Compound & Symmetry & System & Functional & Remark & Result \\
\hline
Hf3Ta3GeSi2 & P-62m & - & PET-OMat-S (machine-learned potential) & - & elastic constant C44 94.75 GPa; Poisson's ratio (Hill average) 0.311; longitudinal speed of sound in a polycrystal 4.606 km/s; transverse speed of sound in a polycrystal 2.412 km/s; elastic Debye temperature 306.9 K \\
tetragonal SrTeSe2 & P4mm & - & r2SCAN & - & formation energy -1.10 eV/atom \\
tetragonal Sn4AgAu15 & P4/mmm & using the Pd15AgSn4 cell parameters & PET-OMat-S (machine-learned potential) & - & elastic constant C44 28.60 GPa; Poisson's ratio (Hill average) 0.454; longitudinal speed of sound in a polycrystal 3.912 km/s; transverse speed of sound in a polycrystal 1.141 km/s; elastic Debye temperature 152.6 K \\
tetragonal Pd9Mn7 & I4/mmm & under 12 GPa pressure & r2SCAN & not the ground state & change in volume -6.671 % \\
tetragonal GaInCu2Pd4 & I4/mmm & - & HSE06 & - & theoretical band gap 0.00 eV \\
tetragonal Ta2ZnTiLa2O2 & P-4m2 & - & HSE06 & doubtful: the cell is unstable against strain in DFT & elastic constant C11 58.91 GPa; elastic constant C12 99.55 GPa; elastic constant C13 53.15 GPa; elastic constant C33 88.98 GPa; elastic constant C44 20.70 GPa \\
E-phase NiTiSi & - & - & r2SCAN & - & density of states within about 0.4 eV of the Fermi level 0.477 states/eV per atom \\
InGaBi2 & Pmm2 & - & PET-OMat-S (machine-learned potential) & doubtful: it relaxed to a cell whose proportions differ from the given one's by over 8%; without LO-TO splitting & highest zone-center phonon 116 cm-1 \\